{"compound": "Sm2OTeF2", "space_group": "P63/m", "system": "temperature: 300, mass of: Te, mass: 79.0", "method": "Boltzmann equation in r2SCAN, with Te's mass set to 79", "off-diagonal share of the phonon thermal conductivity at 300 K from r2SCAN Boltzmann transport with one atomic species assigned a different mass [%]": 16, "Γ_4ph/Γ_total of heat-carrying phonons at 300 K (r2SCAN, BTE, mass of one element changed) [%]": 6, "Λ_50 at 300 K (phonon BTE, r2SCAN, mass of one element changed) [nm]": 17.4}
{"compound": "Pb2Ge7Te9", "space_group": "P31m", "method": "r2SCAN+rVV10", "atomic volume [Å³ per atom]": 28.9}
{"compound": "Pt₃C₂O₂", "space_group": "P3̄1m, No. 162", "method": "r2SCAN+rVV10", "magnetic moment per atom [μB per atom]": 0.00}
{"compound": "CaLu₂Te₄", "space_group": "P2/m, No. 10", "method": "r2SCAN+rVV10", "m_h* along the heaviest direction [mₑ]": 1.06, "splitting between the top two valence bands at the VBM [eV]": 0.02, "minimum energy separation to the next conduction band for states near the CBM [eV]": 1.42, "minimum splitting between the top two valence bands near the VBM [eV]": 0.01}
{"compound": "Pt4SeS3", "space_group": "I-42m", "method": "DFT-r2SCAN", "atomic volume [Å³ per atom]": 19.4}
{"compound": "SrPtIn₄", "space_group": "Cmcm, No. 63", "method": "DFT-r2SCAN", "integrated solar absorptance A_sol of an optically flat surface [%]": 31, "negative of the ratio of the real to the imaginary part of the permittivity at 300 nm": 0.62, "reflectance at 300 nm [%]": 54, "luminous transmittance in daylight (10 nm film) [%]": 23}
{"compound": "NaAgAs₂Te₄", "space_group": "C2/m, No. 12", "method": "r2SCAN+rVV10", "theoretical density [g/cm³]": 6.00, "E_coh per atom [eV per atom]": 2.76}
{"compound": "layered LiTiO₂", "method": "DFT-PBEsol", "formation energy [eV per atom]": -2.70}